First-principles data

| Compound | Symmetry | Case | measured | Method | Remark | Result |
|---|---|---|---|---|---|---|
| tetragonal AuMo2 | #139 | at 10 GPa | - | DFT-r2SCAN | - | calculated E_gap 0.00 eV |
| gahnite (zinc aluminate) | - | (111) biaxial strain, ε = +3.6% | - | PET-MAD-S 1.6 (machine-learned potential) | - | strain energy 30.85 meV atom⁻¹; half-trace of the in-plane stress tensor (compression negative) 13.85 GPa |
| monoclinic AuAs3O6 | #10 | - | - | TM | - | average volume per atom 13.1 Å³ per atom |
| Mg2Pb3Se3S2 | Imm2 | +1.5% uniaxial strain along [100], other dimensions held | - | revTPSS | - | calculated minimum direct band gap 0.947 eV |
| orthorhombic Al3Ta2 | #63 | at 15 GPa | - | optB88-vdW | - | mean density of states in a window of roughly ±0.2 eV centred on EF 0.535 states/eV per atom |
| tetragonal TiGe | #123 | - | - | rev-vdW-DF2 | - | calculated E_gap 0.00 eV |
| orthorhombic V2NbC | #63 | - | - | DFT-r2SCAN | - | mean density of states in a window of roughly ±0.2 eV centred on EF 0.461 states/eV per atom |
| Mg2Zn5Se2Te5 | R3m | - | - | DFT-PBEsol | - | me* 0.12 m_0 |
| tetragonal RhMn5 | #123 | - | - | DFT-PBEsol | - | bulk elastic modulus 191 GPa |
| chalcopyrite zinc germanium diarsenide | - | uniaxially strained by +1.6% along [100] | unstrained ZnGeAs2 (I-42d): band gap 1.15 eV | DFT-HSE06 | - | calculated E_gap 0.95 eV |
| tetragonal Al3CuNi4 | #123 | - | - | BLYP | doubtful: it includes the strain energy of another functional's geometry | enthalpy of formation -0.48 eV atom⁻¹ |
| tetragonal Ru2NpGe2 | #139 | - | - | SevenNet-l3i5 (machine-learned potential) | - | enthalpy of formation -0.28 eV atom⁻¹ |
| MnPt7 | Cmmm | - | - | mBEEF | - | total magnetic moment per atom 0.59 μB/atom |
| BaSc2Te4O12 | P-1 | -3.6% uniaxial strain along [100] | - | DFT-HSE06 | - | calculated E_gap 4.76 eV |
| rhombohedral HfAl2BaO6 | #148 | - | - | DFT-r2SCAN | - | average volume per atom 14.3 Å³ per atom |
| tetragonal NiOsSc2 | #123 | - | - | PET-OMat-S (machine-learned potential) | without LO-TO splitting | highest-frequency Γ mode without LO–TO splitting 310 1/cm |